PET-OMat-S (machine-learned potential) predicts that the point defect V_{Hf}^0 in Hf2CSn MAX phase (P63/mmc, no. 194) (32-atom cell, from the pure elements) has a ΔE_f of 4.07 eV.
DFT-PBE predicts that a (11-20) slab of trigonal Ge2SiC (P3m1, no. 156) (3.6 Å film) has an average nearest-neighbour interatomic distance of 1.999 Å, a film thickness (nucleus to nucleus) of 2.814 Å and a minimum interatomic distance of 1.867 Å.
DFT-PBE predicts that Nb6AsP5 (C2) has a formation enthalpy of -0.97 eV atom⁻¹.
SevenNet-0 (machine-learned potential) predicts that Ru3HgB (Pm-3m) has a cell volume per atom of 14.4 Å³ per atom.
SevenNet-0 (machine-learned potential) predicts that a (001) slab of cubic AlNb4Te8 (F-43m, no. 216) (16.9 Å film) has a surface energy per unit area of 0.17 J/m^2.
DFT-PBE predicts that the (110) surface of zinc-blende GaP (F-43m) (5.8 Å film) has a surface energy per unit area of 0.79 J/m^2. As measured, it has a surface energy of 1.9 J/m² (zinc-blende, (110) face).
DFT-PBEsol gives the (110) surface of PtNiSi2 (P4mm) (9.2 Å film) an average nearest-neighbour interatomic distance of 2.343 Å, a film thickness (nucleus to nucleus) of 7.120 Å and a minimum interatomic distance of 2.274 Å.
AM05 predicts that the (100) surface of MnVP2 (Pmn21) (9.2 Å film) (remark: doubtful) has an electron work function of 4.44 eV.
DFT-PBEsol gives tetragonal NiCoFe2 (P4/mmm, no. 123) a density of electronic states g(E) within roughly 0.2 eV on either side of the Fermi level of 1.211 states/eV per atom, a spin polarisation near the Fermi level of -73.89 % and a largest local spin magnetic moment μ_spin of 2.767 μ_B.
DFT-PBE predicts that the point defect V_{C}^0 (site 2 of 2) in zeta-Nb4C3 (28-atom cell) has a density of electronic states g(E) within roughly 0.4 eV on either side of the Fermi level of 0.451 states/eV per atom.
MACE-MPA-0 (machine-learned potential) predicts that the (100) surface of TiMo5 (P2/m) (8.3 Å film) has a surface energy per unit area of 3.31 J/m^2.
DFT-r2SCAN gives a (001) slab of monoclinic bismuth disulfide (BiS2) (C2/m, no. 12) (22.0 Å film) an ionization energy of 5.20 eV.
DFT-PBEsol predicts that SiGeO4 (I41md) has a cell length a of 6.096 Å, a c lattice constant of 5.576 Å, a volumetric mass density of 5.280 g/cm3, an average nearest-neighbour interatomic distance of 1.791 Å and an average distance between Si and its 6 nearest neighbours of 1.805 Å.
DFT-PBEsol gives cubic ordered SrHf0.5Ti0.5O3 (Fm-3m, no. 225) (remark: doubtful: the cell and its end members may not have kept one structure) a SrTiO3–SrHfO3 mixing energy (Pm-3m endmembers as reference) of 3.912 meV atom⁻¹.
DFT-PBE gives a nanosheet of ordered MgSbSe1.5S1.5 (remark: doubtful) an E_vac − E_CBM of 4.84 eV.
optB86b-vdW predicts that a nanosheet of orthorhombic ordered GeS0.5Se0.5 (Pmc21, no. 26) (3 layers) (remark: doubtful) has an E_vac − E_CBM of 3.59 eV.
MACE-MPA-0 (machine-learned potential) gives cubic AlB3P4 (P-43m, no. 215) a cell volume per atom of 13.3 Å³ per atom.
DFT (LDA) gives a (11-20) slab of hexagonal lithium antimonide (Li3Sb) (P63/mmc, no. 194) (6.8 Å film) a calculated energy gap of 0.86 eV. In experiments on Li3Sb (hexagonal, P63/mmc), the band gap is 1.0 eV (n-type).
DFT (LDA) predicts that Zr2SSe2Te (Pm) (remark: doubtful: it includes the strain energy of another functional's geometry) has a formation enthalpy of -1.30 eV atom⁻¹.
DFT-PBEsol predicts that the point defect V_{Al}^0 (site 1 of 2) in rhombohedral Al2Sc2YN5 (R3m, no. 160) (40-atom cell) (remark: doubtful: the moment doesn't fit the electron count, so bands are partly filled on this k-mesh) has a cell spin magnetic moment of 1.568 μ_B and a largest local spin magnetic moment μ_spin of 0.175 μ_B.
DFT-PBEsol gives a (010) slab of monoclinic ordered In0.25Ga0.75As0.75Sb0.25 (Cm, no. 8) (10.4 Å film) an E_vac − E_CBM of 4.22 eV.
DFT-r2SCAN predicts that monoclinic BaBiO3 (C2/m) has an average distance between Bi and its 6 nearest neighbours of 2.213 Å.
HSEsol predicts that the point defect N_{O} (site 5 of 5) in tetragonal ordered BaZr0.5Hf0.25Ti0.25O3 (I4mm, no. 107) (8.33% N) has a calculated gap between the highest occupied and lowest unoccupied levels of 1.865 eV, a cell spin magnetic moment of 1 μ_B and a largest local spin magnetic moment μ_spin of 0.535 μ_B.
PET-OMat-S (machine-learned potential) gives the point defect V_{Mg}^0 in rock-salt magnesium selenide (54-atom cell, Se-rich) a ΔE_f of 0.54 eV.